First-principles data

- hydroxylated monoclinic HfO2(-111), with 2.3 terminal OH and 2.3 bridging OH per nm², Cl atom (bonded to W) of intact adsorbed WCl6, coverage 0.76 per nm²: r²SCAN+rVV10 (remark: at best metastable, as a reacted form is lower; a bond of the surface opens) bond length Cl-W 2.34 Å, height above the adsorbate-free surface's top heavy atom 3.2 Å
- CoSi2(111) without adsorbates, its outer trilayer consisting of one Co plane between two Si planes, Cl atom (in Cl2OW; bonded to W) of reacted WOCl4 (split into Cl2OW (on Co and Si), Cl (on Si) and Cl (on Co and Si)), coverage 0.91 per nm²: r²SCAN+rVV10 (remark: other products may be lower) bond length Cl-W 2.30 Å, height above the adsorbate-free surface's top heavy atom 3.1 Å
- clean (0001) face of Al2O3 in the alpha phase, Cl atom (in Cl5W; bonded to W; one of 3 alike) of reacted WCl6 (split into Cl5OW (with O from the slab, on Al) and Cl (on Al)), coverage 0.73 per nm²: r²SCAN+rVV10 (remark: other products may be lower) bond length Cl-W 2.27 Å, height above the adsorbate-free surface's top heavy atom 1.9 Å